Calculated properties

Task: estimate the HSE06 hybrid DFT result for O at an interstitial site in amorphous In-Ga oxide (In:Ga = 1:5 at. ratio) (at a site where it rests at charge 0 as a peroxide ion, with O bonded to Ga at 1.88 Å, In at 2.13 Å, and O bonded to Ga at 1.86 Å) (remark: a learned potential made the glass; not checked against measurements, and a related check on crystals missed; a single hole may be bound too weakly; one site in one model; includes a lasting rearrangement of the glass).
Answer: effective correlation energy U_eff -0.80 eV

Task: estimate the HSE06 (relaxed in HSE06) result for one N atom replacing one O atom in amorphous Ga-Zn oxide (Ga:Zn atomic ratio 2:1) (O site, d(Ga–O) = 1.82, 1.84 Å and d(Zn–O) = 1.95 Å in the defect-free cell) (remark: a learned potential made the glass; not checked against measurements, and a related check on crystals missed; one site in one model).
Answer: effective correlation energy U_eff 0.43 eV

Q: What does HSE06 hybrid DFT give for one N atom replacing one O atom in amorphous In-Zn oxide (In:Zn atomic ratio 5:1) (O site, d(Zn–O) = 1.87, 1.91 Å and d(In–O) = 2.03 Å in the defect-free cell) (remark: a learned potential made the glass; not checked against measurements, and a related check on crystals missed; a single hole may be bound too weakly; one site in one model)?
A: The effective correlation energy U_eff is 0.19 eV.

Task: estimate the HISS result for O2 as a molecular interstitial in an amorphous oxide with cation composition In:Ga = 1:1 (mean over sites next to voids) (remark: a learned potential made the glass; not checked against measurements, and a related check on crystals missed).
Answer: effective correlation energy U_eff 0.33 eV

Q: What does TASK give for oxygen vacancy near the a-HfO2/a-In3GaZn2O8 interface (2.0 Å from interface 1 in a-HfO2, coordinated by 2 Hf and 1 Zn) (remark: one site in one model; the carrier is trapped on other atoms nearby; not converged with the cell's size; a lower structure may be missing; the same calculation in HSE06 missed its lab check)?
A: The effective electron correlation energy, U_eff, of the defect in charge state +1 is -0.64 eV.

Task: estimate the HISS result for an O-O dimer formed by self-trapped holes (peroxide, defect charge +2) in an amorphous oxide with cation ratio In:Ga:Zn = 1:3:2 (residing within a few Å of an O atom with states at the top of the valence band, original first shell: 1 Ga at 1.82 Å, 2 Zn at 1.91 and 2.07 Å) (remark: a learned potential made the glass; not checked against measurements, and a related check on crystals missed; a single hole may be bound too weakly; one site in one model).
Answer: effective correlation energy U_eff -1.02 eV

Task: estimate the DD-PBE0 result for self-trapped holes (a peroxide at charge +2) in amorphous In-Zn oxide (In:Zn = 1:1) (on atoms within a few Å of an O site at the top of the valence band, originally bonded to Zn at 1.97 Å, Zn at 2.05 Å, In at 2.15 Å, In at 2.19 Å) (remark: a learned potential made the glass; not checked against measurements, and a related check on crystals missed; a single hole may be bound too weakly; one site in one model; includes a lasting rearrangement of the glass; a lower form of another sort isn't counted).
Answer: effective correlation energy U_eff -1.26 eV

Task: estimate the HSE06 hybrid DFT result for H interstitial close to the Si(110)/SiO2 interface (bonded to 2 Si (charge +1) or 1 Si (charge -1), 1.5 Å into Si from interface 1) (remark: one site in one model; its depth differs with its charge; this method missed its lab check).
Answer: effective electron correlation energy, U_eff, of the defect in charge state 0 -0.59 eV

Q: What does HSE06 hybrid DFT give for O2 as a molecular interstitial in an amorphous oxide with cation composition In:Ga = 2:1 (site bordering a void, geometry at charge 0: spin-triplet O2, both O atoms without metal bonds) (remark: a learned potential made the glass; not checked against measurements, and a related check on crystals missed; one site in one model)?
A: The effective correlation energy U_eff is 0.74 eV.

Q: What does DD-PBE0 give for molecular O2 trapped interstitially in an amorphous In/Ga/Zn oxide, In:Ga:Zn = 1:2:1 (site bordering a void, geometry at charge 0: spin-triplet O2, both O atoms without metal bonds) (remark: a learned potential made the glass; not checked against measurements, and a related check on crystals missed; one site in one model)?
A: The effective correlation energy U_eff is 0.40 eV.

Task: estimate the r2SCAN meta-GGA result for N on O's site in amorphous In-Ga-Zn oxide (In:Ga:Zn = 3:1:1) (at an O site originally bonded to Ga at 1.85 Å, Ga at 1.95 Å, In at 2.16 Å) (remark: a learned potential made the glass; not checked against measurements, and a related check on crystals missed; a single hole may be bound too weakly; one site in one model; in a larger cell the conduction band may take its electrons).
Answer: effective correlation energy U_eff 0.41 eV

Task: estimate the DD-PBE0 result for oxygen interstitial in a-InGaZnO4 (peroxide site, bond lengths at q = 0: O–In 2.16 and 2.40 Å on one end, O–Ga 1.86 Å and O–In 2.24 Å on the other) (remark: a learned potential made the glass; not checked against measurements, and a related check on crystals missed; a single hole may be bound too weakly; one site in one model).
Answer: effective correlation energy U_eff -0.75 eV